DD-r2SCANH with spin-orbit coupling run on Ca1 O4 Sr1 (P4/mmm) finished: excess of the least direct gap over the band gap by DD-r2SCANH = 0.00 eV
r2SCAN run on Ge3 Mn2 O8 (C2/m) finished: shear modulus = 55 GPa, Young's modulus = 148 GPa
r2SCAN run on TiIr (Cmmm) finished: density = 13.43 g/cm³, energy above competing phases = -62 meV/atom, cohesive energy = 6.86 eV/atom, states at Fermi level = 0.65 per eV per atom
HSE06 run on Ge2 Li4 N6 Sr3 (C2/m) finished: calculated band gap = 3.4 eV
PBEsol run on Au1 Gd1 Zn2 (Cmcm), neutral gold vacancy (VAu), Au-rich finished: defect formation energy = 2.2 eV
r2SCAN+rVV10 run on Co1 Cr2 Se4(2 0 -1) (C2/m) finished: semilocal electron affinity = 5.04 eV, semilocal ionisation energy = 5.41 eV
r2SCAN+rVV10 run on PbBiSe2F (P4/nmm) finished: net moment = 0.0 μB per atom
r2SCAN run on Ba2CdSe3 (Pnma) finished: energy of formation = -1.9 eV per atom
r2SCAN run on ε-Ti2N (P42/mnm), (310) surface finished: work function = 4.1 eV
r2SCAN run on Fe1 Zn2 (I4/mmm), elements: metals finished: energy of the cheapest swap of two unlike atoms = 0.45 eV
r2SCANh run on Zn8Ta7SbO28 (Cm) finished: volume = 13 Å³ per atom
r2SCAN+rVV10 run on ErFeRu (Imma) finished: energy of formation = -0.3 eV per atom
r2SCAN+rVV10 run on Sb5 Sc8 Sn1 (I-4) finished: largest atomic moment = 0.42 μB, magnetisation = 0.18 T, size of the spin polarisation at Fermi level = 86 %, lead of parallel spins over the best other order = 26 meV per magnetic atom
band alignment (HSE06, as a correction to r2SCAN) run on O3 Sn1 Zr1(0 1 0) (Pbam) finished: barrier for electrons from GaAs by HSE06 = 1.99 eV, barrier for holes from GaAs by HSE06 = -0.15 eV, limiting barrier from GaAs by HSE06 at the most stable face = -0.15 eV
r2SCAN run on ε-Ag3Sn (Pmmn), (001) surface finished: adsorption energy of H by r2SCAN = 0.17 eV, adsorption energy of Cl by r2SCAN = -0.75 eV, adsorption energy of H less that of Cl by r2SCAN = 0.92 eV
GW (G₀W₀@r2SCAN) run on Al7 As1 O44 Te16 (P1), start: r²SCAN finished: calculated band gap = 4.5 eV
r2SCAN run on B3 C1 Hf3 (Cmcm) finished: bulk modulus = 232 GPa
r2SCAN run on Cu10 Mg1 Y1(11-20) (R3m) finished: surface energy = 1.5 J/m²
r2SCAN run on Ag2 Au8 In1 (C2/m) finished: density = 15.37 g/cm³, energy above competing phases = 32 meV/atom, cohesive energy = 3.26 eV/atom, states at Fermi level = 0.27 per eV per atom
r2SCAN+rVV10 run on Na2ZnSnS4 (I-4) finished: net moment = 0.0 μB per atom
PBEsol run on Ca2 Ge3 O8 (C2/m) finished: shear modulus = 61 GPa, Young's modulus = 161 GPa
r2SCAN+rVV10 run on Hf2Mn (I4/mcm), (110) surface (remark: perhaps lowered by a distortion) finished: surface energy = 2.2 J/m²
r2SCAN run on Se1 Te1 Zn2 (R3m) finished: electronic permittivity by r2SCAN = 7.22
G₀W₀@r2SCAN run on Al1 Cs2 Na1 P2 (Ibam) finished: calculated band gap by G0W0 = 2.71 eV